Simulation summary

Co₄Pd₈Ni₃Pt (space group R3m, No. 160) / r²SCAN / density of states within about 0.4 eV of the Fermi level: 0.969 states/eV per atom / spin polarisation near the Fermi level: -59.27 % / largest spin moment on one atom: 2.096 μB
Ca₂Zn₃In (space group Cm, No. 8), Hg_In, 1 out of 4 / r²SCAN+SOC (remark: doubtful: it includes the strain energy of another functional's geometry) / substitution energy: -0.11 eV
ordered WSe₀.₅Te₁.₅ (space group P2₁/m, No. 11), 2D sheet, 1L / vdW-DF2 / calculated smallest direct gap: 0.872 eV
CrRh₂ (space group Cmcm, No. 63) / PBEsol / density of states within about 0.2 eV of the Fermi level: 0.865 states/eV per atom / shear modulus (Hill average): 154.1 GPa / Young's modulus (Hill average): 394.0 GPa / Poisson's ratio (Hill average): 0.278 / longitudinal speed of sound in a polycrystal: 6.694 km/s / transverse speed of sound in a polycrystal: 3.711 km/s
Ta₆WMo₅ (space group C2/m, No. 12), vanadium dopant on a molybdenum site (site 3 of 3), 1 out of 10 / optPBE-vdW / density of states within about 0.4 eV of the Fermi level: 0.813 states/eV per atom
TiRuRhIn (space group F4̄3m, No. 216), neutral In_Ti, 32-atom supercell, referenced to the pure elements / SevenNet-l3i5 (machine-learned potential) / formation energy: 1.18 eV
ordered OsSi₀.₇₅Ge₀.₂₅ (space group R3, No. 146) / evGW0@PBEsol / onset of strong absorption (10 per μm): 1.352 eV / reflectance at 589 nm: 46.70 % / refractive index at 589 nm: 5.014 / extinction coefficient at 589 nm: 1.209 / refractive index at 193 nm: 3.312 / extinction coefficient at 193 nm: 2.145
CaRhAl₅ (space group P4/mmm, No. 123), Ga_Al (12-fold site), 1 out of 20 / r²SCAN / lattice constant a: 4.288 Å / lattice constant c: 6.886 Å / mean distance from the doped site to its 12 nearest neighbours: 3.020 Å / change in volume per atom: -0.121 %
W₂TiVO₈ (space group Imm2, No. 44), neutral Vac_W (site 1 of 2), 36-atom supercell, referenced to the pure elements / PBEsol (remark: doubtful: the cells may be in different spin or electronic states, so their differences needn't come from the stated change) / formation energy: 1.38 eV
TaSn₃S₄Se₄ (space group Pm, No. 6), Te_Se (site 1 of 3), 1 out of 8 / mBEEF / density of states within about 0.4 eV of the Fermi level: 0.233 states/eV per atom
YCoAl₂ (space group Cmcm, No. 63) / SOGGA / density of states within about 0.2 eV of the Fermi level: 0.779 states/eV per atom
Sr₂NiZn₃Ga₄ (space group C222, No. 21) / r²SCAN / lattice constant a: 6.086 Å / lattice constant b: 6.093 Å / lattice constant c: 10.54 Å
V₃P (space group Pm3̄n, No. 223), Cl_P, 1 out of 8 / r²SCAN+SOC / substitution energy: 4.10 eV
Sc₈SnSb₅ (space group I4̄, No. 82), Pb_Sb (site 1 of 2), 1 out of 10 / r²SCAN+SOC (remark: doubtful: it includes the strain energy of another functional's geometry) / substitution energy: 0.95 eV
δ′-niobium mononitride / r²SCAN+D3(BJ) / density of states within about 0.4 eV of the Fermi level: 0.191 states/eV per atom
Mg₃Ru (100) (space group I4/mmm, No. 139), thickness t = 6.1 Å / r²SCAN (remark: doubtful: the cell's symmetry or starting geometry may have kept it from a lower structure) / density of states within about 0.2 eV of the Fermi level: 0.848 states/eV per atom